[ωB97M(2)//PBE0-D3(BJ)] the gas-phase reaction Ru(iPr-amd)2(CO)2 + NH3 → Ru(NH2)(iPr-amd)(CO)2 + HiPr-amd, iPr-amd: N,N'-diisopropylacetamidinato (remark: not checked against measurements; the saddle lies below the separated products; the barrier from the reactants' complex may be much higher): activation enthalpy at 298 K (one step, from separated reactants) = 23.3 kJ/mol
[r2SCAN] a-In–Ga–Zn–O with cation ratio In:Ga:Zn = 10:1:1, Zn atom (bonded to 4 O; 3.51 Å from the defect) at an O vacancy holding one H (charge -1; as H on metal; the missing O was bonded to 4 In; nearest metals In at 2.2 Å, In at 2.4 Å, In at 2.5 Å, In at 2.6 Å and In at 2.6 Å) (remark: not checked against measurements; a learned potential made the glass; it may ionize in a larger cell; metals trap two of the electrons, and in HSE06 such forms are almost never as stable as charge +1; without the cell's charged background, about 0.2 eV higher per unit of positive charge; with the core hole its sign may differ): initial-state Zn 1s binding-energy shift (relative to its element's mean in the defect-free film) = 0.35 eV, initial-state Zn 1s binding-energy shift (relative to the same atom without the defect) = 0.07 eV
[LAK + Boltzmann transport with a constant mean free path] CaNi2Si2 (space group I4/mmm), r2SCAN structure (remark: the same calculation in r2SCAN missed its lab check): ordinary weak-field Hall coefficient at 295 K (negative if electron-like) (field along a) = 0.211 ×10⁻¹⁰ m³/C, ordinary weak-field Hall coefficient at 295 K (negative if electron-like) (field along c) = 0.971 ×10⁻¹⁰ m³/C, ordinary weak-field Hall coefficient at 295 K (negative if electron-like) (averaged over directions) = 0.464 ×10⁻¹⁰ m³/C
[r²SCAN molecular dynamics] rearranged form of amorphous Si3N4 with NH2 and NH, one impact of a neutral 25 eV Ar atom, incident along the normal, on a line that passes 1.32 Å from N 3.1 Å below the top and 1.86 Å from N 2.8 Å below the top, slab at 0 K, depths below the host's highest atom, negative above it (remark: one trajectory, not a mean; a learned potential made the glass): gain in potential energy (at 215.6 fs) = 6.01 eV
[transition-state theory on r²SCAN+rVV10] H-passivated Si(001)-2×1, except at the reaction site, with a single P atom in the closest non-bonded top-layer site of the same type, reaction SiHCl3(g) → SiHCl2* + Cl* (dissociative adsorption) at the two atoms of one dimer (bare Si and bare Si), P not H-terminated, 2.36 nm² slab cell (remark: this method missed its lab check on barriers): log10 of the rate of crossing the barrier in s⁻¹ (from the gas at 1 Torr, per free site, 400 °C) = 2.0, log10 of the rate of crossing the barrier in s⁻¹ (from the gas at 1 Torr, per free site, 600 °C) = 1.9, log10 of the rate of crossing the barrier in s⁻¹ (from the gas at 1 Torr, per free site, 800 °C) = 1.9, log10 of the rate of crossing the barrier in s⁻¹ (from the gas at 1 Torr, per free site, 1000 °C) = 1.9, log10 of the rate constant of crossing the barrier in s⁻¹ (from the adsorbed state, 400 °C) = 10.5, log10 of the rate constant of crossing the barrier in s⁻¹ (from the adsorbed state, 600 °C) = 10.8
[r2SCAN] O-site vacancy in 1:2 Ga:Zn amorphous oxide (cation atomic ratio), averaged over O sites with O–Zn coordination number 3 (remark: a learned potential made the glass; not checked against measurements): energy relative to the average O site (charge +2) = -0.38 eV
[rev-vdW-DF2] AlHBr2(ads) → AlHBr(ads) + Br(ads) on the Mo(110) surface (remark: this method puts whole depositions too far uphill; a bond is so stretched that an adsorbate may be little more than its pieces): reaction energy (each species adsorbed separately) = -0.65 eV
[r²SCAN-D4//rev-vdW-DF2] Al(C4H10O)Cl3 crystal (C4H10O: SMILES CCOCC), 4 formula units per primitive cell of the P21/c molecular crystal (remark: the same calculation in rev-vdW-DF2 missed its lab check on differences between like compounds; melting and decomposition are ignored; this method overstates metal-organics' vapor pressures, on average over tenfold): log10 of the vapor pressure in Pa (25 °C) = 0.4, log10 of the vapor pressure in Pa (50 °C) = 1.6, log10 of the vapor pressure in Pa (100 °C) = 3.4, log10 of the vapor pressure in Pa (150 °C) = 4.8, sublimation temperature at a vapor pressure of 1 Torr = 336 K
[PBEsol] orthorhombic NiSi (space group Pnma), In_Ni center (remark: not checked against measurements): lowest principal value of the elastic dipole (positive if it expands the crystal) = 13.7 eV, middle principal value of the elastic dipole (positive if it expands the crystal) = 18.9 eV, highest principal value of the elastic dipole (positive if it expands the crystal) = 19.7 eV
[PBE0-D3(BJ)/SMD//B3LYP-D4 with no outer waters] ligand substitution reaction [Fe(H2O)6]³⁺ + C2H3N3 → [Fe(C2H3N3)(H2O)5]³⁺ + H2O in water, ligand, in any protonation state: 1,2,4-triazole (remark: the same calculation in ωB97M-V/SMD missed its lab check; the method's mean absolute error on like measurements is 8.8 log units): log10 of the binding constant at 25 °C = 2.5
[PBE0-D3(BJ) on r²SCAN+rVV10 geometries] a-SiCN:H with 39 at.% H (modeled as Si36N22C28H54), reaction Si-N + HBr → Si-Br + H-N of one molecule with one Si-N bond, attack at Si bearing 3 N and 1 C, one 1.77 Å bond chosen as representative, leaving N attached to 3 Si with its other bonds 118° and 122° from it (remark: the glass is a bond-switching model; the highest of 2 saddles): computed gap of the cell at Γ (at the transition state) = 5.58 eV
[B2GP-PLYP-D3(BJ)//ωB97X-D3(BJ)] gaseous TaF3Cl, name: chlorotrifluorotantalum (remark: not checked against measurements): vertical ionization energy = 8.59 eV, adiabatic ionization energy = 7.44 eV, vertical electron affinity = 1.03 eV, adiabatic electron affinity = 1.96 eV, anion vertical detachment energy = 2.63 eV
[ωB97X-D3(BJ)] gaseous CClI3, name: chlorotriiodomethane: zero-point energy = 0.198 eV, lowest harmonic wavenumber = 102 cm-1, highest harmonic wavenumber = 784 cm-1
[r2SCAN] non-polar orthorhombic (Pbcn) Hf0.5Zr0.5O2 with Sn on 6.25% of the cation sites, stress-free, one quasi-random Hf15Zr15Sn2O64 cell (remark: not checked against measurements): shortest edge of the pseudocubic cell = 4.939 Å, middle edge of the pseudocubic cell = 5.225 Å, longest edge of the pseudocubic cell = 5.728 Å
[optB88-vdW//r²SCAN+rVV10] amorphous Si2N2O with 1.7 NH2, 3.4 OH and 3.4 NH per nm², reaction NH2* + aniline → NHPh* + NH3, 1.18 nm² cell (remark: r2SCAN+rVV10 missed its lab check on barriers; a lower path may exist; its edge-sharing tetrahedra may be unusually reactive; one patch of a glass that a learned potential made; the slab has a lower form): activation barrier (from the adsorbed state) = 1.64 eV, transition-state energy (relative to the separated reactants) = 0.72 eV
[HSE06-D3(BJ)//r²SCAN+rVV10 with a ωB97M-V cluster correction] (2×1)-reconstructed Si(100) surface with each dimer atom capped by a single H, etch step H2O2(g) → H2O (near the surface, with no covalent bond to it) + O (on the site's own Si and its neighbour Si), with the surface's Si-Si parted (the first reaction of H2O2 near the Si-O back bond of (*O)(*Si)(*SiH)SiH; O inserted in one of its back bonds), simulation box with 1.18 nm² in-plane area (remark: r2SCAN+rVV10 missed its lab check on barriers; another bond may react more easily): activation barrier (from the adsorbed state) = 1.16 eV, transition-state energy (relative to the separated reactants) = 0.82 eV, reverse barrier = 6.74 eV, overall barrier (largest rise from any state to a later one) = 1.16 eV
[PBEsol] 3C-CSi, Ni_C center, net charge +2, off-centre Ni in the optimised geometry, akin to an interstitial with an adjacent vacancy (remark: from a small supercell, whose images affect the defect strongly): distance from Ni to C (the 3 nearest C among the neighbors of Ni and of its starting site) = 2.11 Å, stretching force constant between Ni and C (the 3 nearest C among the neighbors of Ni and of its starting site) = 4.4 eV/Å², distance from Ni to Si (the 3 nearest Si among the neighbors of Ni and of its starting site) = 2.14 Å, stretching force constant between Ni and Si (the 3 nearest Si among the neighbors of Ni and of its starting site) = 9.7 eV/Å², distance from Ni to Si (the 4th nearest Si among the neighbors of Ni and of its starting site) = 3.45 Å, stretching force constant between Ni and Si (the 4th nearest Si among the neighbors of Ni and of its starting site) = -1.3 eV/Å²
[r²SCAN with HSE06 band edges] anatase O2Ti (space group I4_1/amd), Li_i center, Δμ_i = 0 for all elements, relative to the elemental phases (remark: a lower state may be missing; not checked against measurements): formation energy with Fermi level in mid gap = -3.43 eV, most stable charge with Fermi level in mid gap = 1 e
[PBEsol ΔSCF on r²SCAN+rVV10 geometries] GaN(0001), with H on three in four of the top Ga atoms, surface N atom (bonded to 4 Ga; 0.8 Å below the surface's top heavy atom; N-Ga 1.88 to 1.99 Å; one of 9 alike) (remark: its lab check passed, but had no case like this; the slab has an unscreened polarization field): core-level N 1s binding energy (from the vacuum level, calibrated to one measured line) = 402.97 eV
[HSE06 ΔSCF on r²SCAN+rVV10 geometries] bare a-InGaZnO4, O atom (in C2H3O2; bonded to C, and to In of the surface) of reacted acetic acid (split into C2H3O2 (on In and Zn) and H (on O)), adsorbed at a surface density of 0.86 × 10¹⁴ per cm² (remark: not checked against measurements; one small patch, and a learned potential made the glass; other products may be lower): core-level O 1s binding-energy shift (relative to O bonded to C in gaseous AcOH) = -0.17 eV
[r²SCAN-D4//ωB97X-D3(BJ)] gas-phase silylation Ru(EtCp)2 + SiH4 → Ru(EtCp)(SiH3) + EtCpH, EtCpH: 1-ethylcyclopentadiene (remark: not checked against measurements): reaction enthalpy at 298 K = 284.7 kJ/mol
[non-spin-polarized r²SCAN+rVV10//rev-vdW-DF2] CH2CH* dissociation into CH2* and CH* on the NiSi2(111) surface (remark: the same calculation in rev-vdW-DF2 missed its lab check; these minima needn't be the lowest): forward barrier from the local minimum just before the transition state = 2.081 eV, reverse barrier from the local minimum just after the transition state = 1.096 eV
[rev-vdW-DF2] CH3CC on Al-terminated gamma-TiAl(110) (remark: this method missed its lab check): formation energy (against CH4(g) and H2(g)) = 2.58 eV
[LAK on r²SCAN geometries] a-InZnO (In:Zn = 1:2), In atom (neighbours O at 2.08, 2.08, 2.09, 2.15 and 2.35 Å; nearest metal Zn at 3.10 Å; 4.42 Å from the defect) at an O vacancy (charge +1; the missing O was bonded to 4 In; nearest metals In at 1.9 Å, In at 2.1 Å, In at 2.5 Å, Zn at 2.9 Å and In at 2.9 Å) (remark: a learned potential made the glass; it may ionize in a larger cell; this form is never the stable one in HSE06): net s spin on the atom (in its PAW sphere) = 0.001 electrons, net p spin on the atom (in its PAW sphere) = 0.000 electrons, net d spin on the atom (in its PAW sphere) = 0.000 electrons